First-principles data

Task: estimate the ωB97M-V//ωB97X-D3(BJ) result for gaseous Ta(NtBu)(NMe2) (name: (tert-butylimido)(dimethylamido)tantalum).
Answer: Ta 6s character of the orbital vacated on vertical ionization 57 %, Ta 5d character of the orbital vacated on vertical ionization 33 %, residual weight of the vertically ionized orbital after projecting out the occupied free-atom shells 5 % and √⟨r²⟩ of the orbital emptied upon vertical ionization 1.8 Å

Task: estimate the ωB97M-V//ωB97X-D3(BJ) result for gaseous Ta(NEt2)2 (name: bis(diethylamido)tantalum).
Answer: Ta 6s character of the orbital vacated on vertical ionization 53 %, Ta 5d character of the orbital vacated on vertical ionization 40 % and √⟨r²⟩ of the orbital emptied upon vertical ionization 1.9 Å